Calculated properties

We ran transition-state theory on HSE06-D3(BJ)//r2SCAN+rVV10 on tetrakis(dimethylamido)titanium adsorbed on NH2/NH-terminated amorphous Si3N4 (4.3 NH2/nm², 4.3 NH/nm²) (1.16 nm² cell) (remark: not checked against measurements; one patch of a glass that a learned potential made; the slab has a lower form) and found that its Arrhenius activation energy Ea,des for desorption of the intact molecule, T = 250 °C is 0.94 eV, its log10 of the rate coefficient for molecular desorption in s⁻¹ at 150 °C is 7.2, its log10 of the rate coefficient for molecular desorption in s⁻¹ at 250 °C is 9.3, its log10 of the rate coefficient for molecular desorption in s⁻¹ at 350 °C is 10.8 and its log10 of the rate coefficient for molecular desorption in s⁻¹ at 450 °C is 11.8.
We ran transition-state theory on r2SCAN+rVV10 on tetrakis(tert-butoxo)hafnium adsorbed on a full inhibitor layer of trimethoxy(propyl)silane (bound by Si(nPr)(OMe)3 + H* → SiC5H13O2* + CH4O; 2.8 per nm²), less one molecule per cell, on a-SiO2 (4.1 OH/nm²) (1.45 nm² cell) (remark: not checked against measurements; crowded by its periodic images; one patch of a glass that a learned potential made; the slab has a lower form; with estimated vibrations) and found that its Arrhenius activation energy Ea,des for desorption of the intact molecule, T = 250 °C is 0.90 eV, its log10 A (s⁻¹), molecular desorption, 250 °C is 20.8, its log10 of the rate coefficient for molecular desorption in s⁻¹ at 150 °C is 10.1 and its log10 of the rate coefficient for molecular desorption in s⁻¹ at 250 °C is 12.2.
When pentakis(dimethylamido)tantalum adsorbed on a full inhibitor layer of aniline (bound by aniline → C6H6N* + ½ H2; 1.9 per nm²) on clean (0001) surface of ruthenium (1.57 nm² cell) is calculated with transition-state theory on rev-vdW-DF2//r2SCAN+rVV10 (remark: not checked against measurements; with estimated vibrations), the Arrhenius activation energy Ea,des for desorption of the intact molecule, T = 250 °C is 0.80 eV, the log10 of the rate coefficient for molecular desorption in s⁻¹ at 150 °C is 10.1 and the log10 of the rate coefficient for molecular desorption in s⁻¹ at 250 °C is 11.9.
When H2O adsorbed on a full inhibitor layer of (dimethylamino)trimethylsilane (bound by SiMe3(NMe2) + H* → SiC3H9* + C2H7N; 2.7 per nm²) on amorphous Al2O3 with 7.2 OH per nm² (1.11 nm² cell) is calculated with transition-state theory on optB88-vdW//r2SCAN+rVV10 (remark: r2SCAN+rVV10 missed its lab check on layers' densities and losses; one patch of a glass that a learned potential made; the slab has a lower form), the Arrhenius activation energy Ea,des for desorption of the intact molecule, T = 250 °C is 0.70 eV, the log10 of the rate coefficient for molecular desorption in s⁻¹ at 150 °C is 8.3, the log10 of the rate coefficient for molecular desorption in s⁻¹ at 250 °C is 9.9, the log10 of the rate coefficient for molecular desorption in s⁻¹ at 350 °C is 11.0 and the log10 of the rate coefficient for molecular desorption in s⁻¹ at 450 °C is 11.8.
When HfCl4 adsorbed on a full inhibitor layer of acetylacetone (enol) (bound by Hacac → C5H7O2* + ½ H2; 2.7 per nm²), less one molecule per cell, on clean (110) surface of tungsten (1.48 nm² cell) is calculated with transition-state theory on rev-vdW-DF2//r2SCAN+rVV10 (remark: not checked against measurements; with estimated vibrations), the Arrhenius activation energy Ea,des for desorption of the intact molecule, T = 250 °C is 2.51 eV, the log10 of the rate coefficient for molecular desorption in s⁻¹ at 150 °C is -11.6, the log10 of the rate coefficient for molecular desorption in s⁻¹ at 250 °C is -5.9 and the log10 of the rate coefficient for molecular desorption in s⁻¹ at 350 °C is -2.0.